Simulation summary

SevenNet-l3i5 (machine-learned potential) run on Sc4IrCuAuIn (P2/m) finished: bulk modulus = 80 GPa